Simulation summary

Task: estimate the PET-OMAD-S (machine-learned potential) result for TiCuAg (space group P6/mmm).
Answer: volume 14.7 A^3/atom

Task: estimate the HSE06 result for HfMn2Ni9 (space group P4/mmm) (remark: doubtful: it includes the strain energy of another functional's geometry).
Answer: formation energy from the elements -0.31 eV per atom

Q: What does r2SCAN give for Cu<sub>4</sub>Ni<sub>3</sub>Ru (space group Cmm2, #35)?
A: The magnetic moment is 0.35 μ_B/atom.

Task: estimate the PBEsol result for platinum(II) sulfide (PtS) (space group P4<sub>2</sub>/mmc, #131) (+1.5% biaxial strain parallel to (001)).
Answer: lowest zone-centre optic mode frequency (negative when imaginary) 107.1 cm^-1

Task: estimate the HSE06 result for thortveitite-type manganese pyrovanadate (-2.4% biaxial strain parallel to (001)).
Answer: lowest zone-centre optic mode frequency (negative when imaginary) 64.54 cm^-1

Q: What does PET-OMat-S+D3(BJ) (machine-learned potential) give for Zr<sub>4</sub>N<sub>4</sub>BrClI<sub>2</sub> (space group Ama2, #40)?
A: The bulk modulus B<sub>0</sub> is 37 GPa.

Q: What does r2SCAN give for NbCo3Ge2 (space group P4/mmm) (remark: doubtful: it includes the strain energy of another functional's geometry)?
A: The formation energy from the elements is -0.03 eV per atom.

Task: estimate the r2SCAN result for WRh2Al (space group P4/mmm) (+2% biaxial strain in the (100) plane, other dimensions held).
Answer: electronic DOS in a window of about ±0.2 eV centered on the Fermi energy 0.308 states/eV per atom, average band velocity magnitude at E<sub>F</sub> 6.140 10⁵ m/s, elastic strain energy 20.60 meV atom⁻¹ and direction-averaged in-plane stress σ<sub>ip</sub> (positive for tension) 11.26 GPa

Task: estimate the r2SCAN result for NaLiV2Se3S (space group C2/m) (+3% biaxial strain in the (001) plane).
Answer: m<sub>e</sub>* 0.89 mₑ

In the lab, unstrained Nb2O5 (phase not stated) shows an electron mass of 3 m_e (density-of-states).
Task: estimate the HSE06 result for R-niobium pentoxide (+1.5% biaxial strain parallel to (100)).
Answer: m<sub>e</sub>* 0.74 mₑ

Q: What does r2SCAN give for CdAl2O4 (space group Imma) (on the lattice of CdFe2O4)?
A: The Debye temperature from elastic constants is 581.2 K.

Q: What does PBEsol give for FeAcSrO<sub>4</sub> (space group I4mm, #107) (parallel magnetic moments)?
A: The volume is 13.5 A^3/atom.

Task: estimate the LDA result for Li2TeCl6 (space group P-31m) (P-31m order with 33% unlike pairs).
Answer: formation energy from the elements -1.04 eV per atom

Task: estimate the HSE06 result for FeVTa<sub>4</sub> (space group C2/m, #12).
Answer: magnetic moment 0.38 μ_B/atom

Q: What does PBEsol give for Ga1 Pd1 Zn2 Zr8 (space group #89)?
A: The electronic DOS in a window of about ±0.4 eV centered on the Fermi energy is 1.189 states/eV per atom.

Q: What does AM05 give for CaLaInSn (space group Amm2)?
A: The electronic DOS in a window of about ±0.2 eV centered on the Fermi energy is 0.633 states/eV per atom and the average band velocity magnitude at E<sub>F</sub> is 3.027 10⁵ m/s.

When MnFeCoNi (Fm-3m) is measured, the shear modulus is 77 GPa (polycrystal).
Task: estimate the MEAM (force field) result for MnFeCoNi (space group R3m).
Answer: G<sub>H</sub> 66.11 GPa, isotropic Young's modulus in the Voigt–Reuss–Hill (VRH) scheme 176.8 GPa, elastic stiffness constant C<sub>11</sub> 281.6 GPa, elastic stiffness constant C<sub>12</sub> 133.9 GPa, elastic stiffness constant C<sub>13</sub> 122.5 GPa and elastic stiffness constant C<sub>33</sub> 303.6 GPa

Task: estimate the MACE-MPA-0 (machine-learned potential) result for Ru<sub>2</sub>MgP (space group Cmcm, #63).
Answer: lowest zone-centre optic mode frequency (negative when imaginary) 117.7 cm^-1

Task: estimate the PET-OMat-S (machine-learned potential) result for Zn3CuO (space group Pm-3m) (remark: without LO-TO splitting).
Answer: top zone-centre optical mode 360 cm^-1

Q: What does HSE06+D3(BJ) give for bromine (Br) (space group I4/mmm, #139)?
A: The electronic DOS in a window of about ±0.2 eV centered on the Fermi energy is 0.268 states/eV per atom and the average band velocity magnitude at E<sub>F</sub> is 20.05 10⁵ m/s.

Task: estimate the SevenNet-l3i5 (machine-learned potential) result for NiMn<sub>4</sub> (space group I4/m, #87).
Answer: G<sub>H</sub> 81.91 GPa, isotropic Young's modulus in the Voigt–Reuss–Hill (VRH) scheme 224.2 GPa, elastic stiffness constant C<sub>11</sub> 409.4 GPa, elastic stiffness constant C<sub>12</sub> 252.8 GPa, elastic stiffness constant C<sub>13</sub> 252.8 GPa and elastic stiffness constant C<sub>33</sub> 285.8 GPa

Task: estimate the PBEsol result for SnCdPbS<sub>3</sub> (space group Imm2, #44).
Answer: calculated smallest direct gap 0.882 eV

Task: estimate the SG4 result for In<sub>2</sub>Au<sub>3</sub>Pd<sub>2</sub>Ni<sub>2</sub> (space group P-1, #2) (P-1 chemical order, 57% hetero-pairs) (remark: doubtful: it includes the strain energy of another functional's geometry).
Answer: energy relative to the Cm ordering -3.121 meV atom⁻¹

Task: estimate the PBE0 result for GdNbO4 (space group C2/c) (+2% uniaxial strain along [010], other dimensions held).
Answer: maximum local spin moment 6.941 μ_B

Q: What does HSE06 give for Cs3 S4 Ta1 (space group #121)?
A: The m<sub>e</sub>* is 0.85 mₑ.

Q: What does r2SCAN give for TiMnSb (space group P4/nmm)?
A: The unit-cell edge length a is 4.122 Å, the cell length c is 6.059 Å, the crystal density is 7.244 g/cm³, the mean nearest-neighbor separation is 2.567 Å, the shortest Sb–X distance (X in the first shell) is 2.630 Å and the d<sub>max</sub> from Sb to its first coordination shell is 3.110 Å.

Q: What does AM05 give for fcc gold (-0.75% biaxial strain parallel to (111))?
A: The electronic DOS in a window of about ±0.2 eV centered on the Fermi energy is 0.290 states/eV per atom and the average band velocity magnitude at E<sub>F</sub> is 13.24 10⁵ m/s.

Q: What does mBEEF give for Ga<sub>8</sub>TeSe<sub>4</sub>S<sub>3</sub> (space group P3m1, #156) (at 2 GPa)?
A: The calculated smallest direct gap is 0.723 eV.

Task: estimate the PET-OMat-S (machine-learned potential) result for In<sub>2</sub>MnMo<sub>3</sub>C<sub>2</sub> (space group P3m1, #156).
Answer: volume 14.2 A^3/atom

Q: What does SOGGA give for plutonium monosulfide (PuS) (space group P6<sub>3</sub>/mmc, #194) (initialized in the NiAs-type phase)?
A: The magnetic moment is 2.83 μ_B/atom.

Task: estimate the r2SCAN+rVV10 result for Ca2Ag2CuNi7 (space group Pm).
Answer: electronic DOS in a window of about ±0.4 eV centered on the Fermi energy 0.955 states/eV per atom

Task: estimate the r2SCAN result for La4N2O3 (space group C2/m).
Answer: volume 19.3 A^3/atom